DFT results

| Compound | Space group | System | Functional | Remark | Ionization potential (IP) [eV] |
|---|---|---|---|---|---|
| MgPSe3 | - | substitutional bismuth impurity at the selenium site (Bi_Se) in a sheet, 1 in 24 | rev-vdW-DF2 | doubtful | 5.43 |
| GaAlNSb | Cc | (010) slab, 11.2 Å film | DFT (PBEsol) | - | 4.55 |
| ordered Cd0.25Zn0.75Te | R3m | (11-20) slab, 4.4 Å film | DFT (PBEsol) | - | 5.39 |
| SrLaAsS | R3m | (11-20) surface, 4.3 Å film | N12-SX | - | 4.03 |